ScHI$_{2}$ (space group Immm, no. 71) / r2SCAN+rVV10 / density: 4.30 g/cm³ / energy above competing phases: 120 meV/atom / cohesive energy: 3.39 eV/atom
BaThTe2 (space group P63/mmc) / r2SCAN meta-GGA / density: 7.13 g/cm³ / energy above competing phases: 130 meV/atom / cohesive energy: 4.68 eV/atom / states at Fermi level: 0.61 per eV per atom
Er$_{3}$CuSiS$_{7}$ (space group P6$_{3}$, no. 173) / r2SCAN meta-GGA / density: 5.78 g/cm³ / energy above competing phases: -15 meV/atom; vs observed: density = 5.785 g/cm³ (hexagonal, calculated from X-ray cell)
LiTc$_{2}$Rh$_{3}$ (space group Amm2, no. 38), non-spin-polarized / r2SCAN meta-GGA / density: 10.42 g/cm³ / cohesive energy: 5.12 eV/atom / states at Fermi level: 0.84 per eV per atom
LiPdBe$_{2}$ (space group Fm$\bar{3}$m, no. 225) / r2SCAN meta-GGA / density: 5.12 g/cm³ / energy above competing phases: 82 meV/atom / cohesive energy: 3.59 eV/atom / states at Fermi level: 0.30 per eV per atom
Sc$_{2}$TcAu (space group Fm$\bar{3}$m, no. 225) / DFT-LDA / density: 9.56 g/cm³ / states at Fermi level: 0.35 per eV per atom
NaCl-type InTe / r2SCAN+rVV10 / density: 6.79 g/cm³ / energy above competing phases: 48 meV/atom / cohesive energy: 2.97 eV/atom / states at Fermi level: 0.45 per eV per atom; vs observed: InTe (I4/mcm): density = 6.29 g/cm³ (298 K)
HfTa$_{15}$O$_{35}$ (space group Amm2, no. 38) / r2SCAN meta-GGA / density: 8.77 g/cm³ / energy above competing phases: 79 meV/atom / cohesive energy: 7.36 eV/atom / states at Fermi level: 0.12 per eV per atom
Ti2SnC (space group P-6m2) / r2SCAN meta-GGA / density: 6.31 g/cm³ / energy above competing phases: 28 meV/atom / cohesive energy: 5.83 eV/atom / states at Fermi level: 0.42 per eV per atom; vs observed: Ti2SnC (P63/mmc): density = 6.36 g/cm³
HfTi$_{2}$Sb (space group I$\bar{4}$, no. 82) / r2SCAN meta-GGA / density: 8.29 g/cm³ / energy above competing phases: 39 meV/atom / cohesive energy: 5.00 eV/atom / states at Fermi level: 0.67 per eV per atom
AgCu$_{2}$SbTe$_{4}$ (space group I$\bar{4}$2m, no. 121) / r2SCAN meta-GGA / density: 6.09 g/cm³ / cohesive energy: 2.87 eV/atom / states at Fermi level: 0.128 per eV per atom
PbAcO$_{2}$Cl (space group Cmcm, no. 63) / r2SCAN meta-GGA / density: 7.85 g/cm³ / energy above competing phases: 39 meV/atom / cohesive energy: 5.24 eV/atom
CsAgO$_{2}$ (space group Cmcm, no. 63) / r2SCAN+rVV10 / density: 4.88 g/cm³ / energy above competing phases: -12 meV/atom / cohesive energy: 3.20 eV/atom
Lu$_{4}$TcTe$_{2}$ (space group I4/mcm, no. 140) / r2SCAN+rVV10 / density: 9.18 g/cm³ / energy above competing phases: -33 meV/atom / cohesive energy: 5.17 eV/atom / states at Fermi level: 0.34 per eV per atom
LaTc$_{2}$P$_{2}$ (space group I4/mmm, no. 139) / r2SCAN meta-GGA / density: 7.38 g/cm³ / energy above competing phases: 2 meV/atom / cohesive energy: 5.67 eV/atom / states at Fermi level: 0.46 per eV per atom
Ti$_{6}$C$_{3}$O$_{4}$ (space group R$\bar{3}$m, no. 166) / r2SCAN meta-GGA / density: 4.70 g/cm³ / cohesive energy: 6.84 eV/atom / states at Fermi level: 0.43 per eV per atom